Within DFT-HSE06, Nb2C in Pnnm (remark: doubtful: it includes the strain energy of another functional's geometry) is found to have an energy relative to the P-3m1 structure of 3.71 meV/atom.
rhombohedral lanthanum oxide (La2O3) in R-3c, no. 167 was studied in PET-MAD-S 1.6 (machine-learned potential), where its energy relative to the P-3m1 structure equals 41.40 meV/atom.